formula & space group & case & theory & remark & result \\
\hline
CuAu-ordered In0.5Ga0.5Sb & P-4m2, #115 & - & GGA-PBEsol & without LO-TO splitting & ω_max(Γ) 200 cm^-1 \\
Hf3Si3N8 & P-6 & - & PET-OMat-S (machine-learned potential) & - & C44 37.08 GPa; Poisson's ratio (Voigt–Reuss–Hill average) 0.371; isotropic aggregate VP 5.768 km/s; polycrystalline shear wave velocity 2.610 km/s; θD from elastic constants 366.5 K \\
K5AuCO & R3m, #160 & - & SevenNet-0 (machine-learned potential) & - & C11 -2.59 GPa; C12 32.79 GPa; C13 -0.16 GPa; C33 -0.86 GPa; C44 -0.06 GPa \\
Cr2MoO9 & Cmmm, #65 & - & PET-MAD-S 1.6 (machine-learned potential) & without LO-TO splitting & ω_max(Γ) 843 cm^-1 \\
HgSnSe2 & R-3m, #166 & lattice fixed to that of PbSnSe2 & GGA-PBE & - & mean nearest-neighbour distance 3.060 Å; average distance from the Hg site to its 6 nearest neighbors 3.089 Å \\
Sc2GaAlO6 & Cm, #8 & - & GGA-PBE & - & calculated minimum direct band gap 4.021 eV \\
Pb3Zr2TiO9 & Pm & +1.6% biaxial strain in the (010) plane & r²SCAN & - & strain energy per atom 3.985 meV atom⁻¹; mean in-plane stress (negative in compression) 2.931 GPa \\
Cr2ZrTiN4 & Pmm2 & +1.5% uniaxial strain along [010] & rSCAN & doubtful & magnetic moment per atom 0.55 μ_B/atom \\
PbGe3 & C2/m & - & DFT-LDA & - & mean density of states in a window of roughly ±0.2 eV centred on EF 0.135 states/eV per atom \\
PbSi4CGe4 & Imm2, #44 & (001) plane strained biaxially by +3%, remaining dimensions unchanged & GGA-PBE & doubtful & mean density of states in a window of roughly ±0.2 eV centred on EF 0.107 states/eV per atom \\
NbNI & - & two-dimensional structure & DFT-LDA & - & workfunction 3.92 eV \\
NiCu3 & C2/m, #12 & - & GGA-PBEsol & - & average volume per atom 11.0 Å3/atom \\